DFT results

Formula	Space group	System	Functional	Surface energy [J/m2]
Zr6Ir7Ga16(331)	Fm-3m	-	r²SCAN	1.54
Ti4TaMo	C2/m	(110) surface	r²SCAN	2.15
Cs3Bi2I6Br3(10-10)	P-3m1	-	r2SCAN+rVV10	0.17
CuCd2GaS4(001)	Cm	-	r²SCAN	0.39